{"compound": "intermetallic Ti4IrCo", "space_group": "#123", "system": "shear strain of +1.2% between the [100] and [001] directions", "method": "PBEsol+DMFT", "highest long-lived on-site d-electron moment in the paramagnetic (PM) phase [μB]": 0.257, "largest unscreened (instantaneous) d-shell local moment [μB]": 1.647, "ratio of the quasiparticle effective mass to the band mass": 1.269}
{"compound": "hematophanite (ClFe3O8Pb4)", "system": "at 3 GPa", "method": "PBEsol+DMFT", "highest long-lived on-site d-electron moment in the paramagnetic (PM) phase [μB]": 4.671, "largest unscreened (instantaneous) d-shell local moment [μB]": 4.701}
{"compound": "palladium lead iodide (PdPbI6)", "space_group": "#166", "system": "biaxially strained by +1.5% in the (0001) plane", "method": "PBEsol+DMFT", "highest long-lived on-site d-electron moment in the paramagnetic (PM) phase [μB]": 0.010, "largest unscreened (instantaneous) d-shell local moment [μB]": 0.800, "ratio of the quasiparticle effective mass to the band mass": 1.007}
{"compound": "intermetallic Mg2RhAl3", "space_group": "#166", "system": "at 10 GPa", "method": "PBEsol+DMFT", "highest long-lived on-site d-electron moment in the paramagnetic (PM) phase [μB]": 0.024, "largest unscreened (instantaneous) d-shell local moment [μB]": 1.026, "ratio of the quasiparticle effective mass to the band mass": 1.017}